A surface Hf atom (bonded to 6 O, and to F of the adsorbate; 1.5 Å below the adsorbate-free surface's top heavy atom) beside reacted SF4 (split into F3S (on O) and F (on Hf)) on monoclinic HfO2(-111) hydroxylated to 2.3 bridged and 2.3 terminal OH groups/nm² (coverage 0.76 per nm²) was studied in r2SCAN on r2SCAN+rVV10 geometries (remark: other products may be lower), where its Hf Bader charge (ground state) equals 2.69 e and its Bader charge on Hf in the core-hole state, including the charge of the hole equals 2.85 e. Within r2SCAN on r2SCAN+rVV10 geometries, a Hf atom (in C6H18HfN3; bonded to 3 N, and to Ge of the surface) of the adsorbed product of the step Ge-H* + Hf(NMe2)4 → Ge-Hf(NMe2)3* + HNMe2 on Ge(111) surface with each outermost Ge atom capped by one H atom (coverage 0.80 per nm²) (remark: the product may have lower forms; less sure, as electrons probably drifted into a level that the hole pulls down) is found to have a Bader charge on Hf in the core-hole state, including the charge of the hole of 2.00 e and an extra electrons in the adsorbate's Bader volumes with the core hole relative to the ground state (overestimate of charge transfer) of 0.43. A Hf substitutional on Ta in tantalum carbide (Fm-3m) was studied in DFT-r2SCAN, where its Hf Bader charge equals 2.03 e, its Hf site moment, m(Hf) equals 0 μB, its relaxation volume equals 2.3 Å^3 and its shortest hafnium-carbon distance equals 2.26 Å. Within r2SCAN on r2SCAN+rVV10 geometries, a Hf atom (bonded to 4 N, and to O of the surface) of intact adsorbed Hf(NMe2)4 on amorphous Si2N2O surface bearing 1.7 NH2, 3.4 OH and 3.4 NH nm⁻² (coverage 0.85 per nm²) (remark: one small patch, and a learned potential made the glass; the surface is metastable, as it has a lower form) is found to have a Hf Bader charge (ground state) of 2.35 e, a Bader charge on Hf in the core-hole state, including the charge of the hole of 2.35 e and an extra electrons in the adsorbate's Bader volumes with the core hole relative to the ground state (overestimate of charge transfer) of 0.12. Within DFT-r2SCAN, a Hf atom (bonded to 6 O at 2.04 to 2.23 Å; 2.1 Å from the defect's centre; 3.2 Å into the monoclinic HfO2(010) from the electrode's outer plane) at an O vacancy (4.4 Å into the monoclinic HfO2(010) from the electrode's outer plane) in a stack of monoclinic HfO2(010) between Mo(110) electrodes with 5.6 more O per nm² (remark: one small model of the interface) is found to have a Hf Bader charge (ground state) of 2.10 e and a number of electrons gained by the core-ionized atom in bands within ~1 eV of EF of 0.15. Within DFT-r2SCAN, a Hf substitutional on Ti in titanium silicon carbide (P6_3/mmc) (the lowest of the inequivalent sites) is found to have a Hf Bader charge of 1.74 e, a Hf site moment, m(Hf) of 0 μB, a relaxation volume of 5.2 Å^3, a shortest hafnium-carbon distance of 2.19 Å and a shortest hafnium-silicon distance of 2.74 Å. single Hf atom on free-standing monolayer 1H-TaS2 with one S of the top layer substituted by O (where it lands from below) was studied in rev-vdW-DF2, where its net Bader charge of Hf equals 1.56 e, its Hf magnetic moment (Hirshfeld) equals 0.00 μB, its net spin moment equals 0.0 μB, its r_min(Hf–S) equals 2.32 Å and its r_min(Hf–Ta) equals 3.08 Å. A Hf atom (bonded to 4 O, and to Ru of the surface) of intact adsorbed Hf(OEt)4 on clean Ru(0001) (coverage 0.63 per nm²) was studied in r2SCAN on r2SCAN+rVV10 geometries, where its Hf Bader charge (ground state) equals 2.31 e, its Bader charge on Hf in the core-hole state, including the charge of the hole equals 2.16 e and its extra electrons in the adsorbate's Bader volumes with the core hole relative to the ground state (overestimate of charge transfer) equals 0.96. Within r2SCAN on r2SCAN+rVV10 geometries, a Hf atom (bonded to 4 N) of intact adsorbed Hf(NEtMe)4 on clean W(110) (coverage 0.67 per nm²) is found to have a Hf Bader charge (ground state) of 2.15 e, a Bader charge on Hf in the core-hole state, including the charge of the hole of 1.86 e and an extra electrons in the adsorbate's Bader volumes with the core hole relative to the ground state (overestimate of charge transfer) of 1.05. A Hf substitutional on Ti in titanium nitride (Fm-3m) was studied in DFT-r2SCAN, where its Hf Bader charge equals 2.17 e, its Hf site moment, m(Hf) equals 0 μB, its relaxation volume equals 5.0 Å^3 and its shortest hafnium-nitrogen distance equals 2.16 Å. The Hf-vacancy pair (Hf(Al)–V(O)) in α-aluminum oxide (R-3c) (charge -3, atom: Hf with 5 O at 2.10 to 2.35 Å and 3 Al at 2.51 to 2.56 Å, part of the defect) was studied in DFT-r2SCAN, where its net Bader charge on Hf in the ground state equals 1.18 e. Within r2SCAN+rVV10, one Hf atom on free-standing monolayer 1H-WSe2 with two neighbouring Se vacancies in the upper face (where it lands from above) is found to have a net Bader charge of Hf of 1.24 e, a Hf magnetic moment (Hirshfeld) of 0.00 μB, a net spin moment of 0.0 μB, a r_min(Hf–W) of 2.69 Å and a r_min(Hf–Se) of 2.87 Å.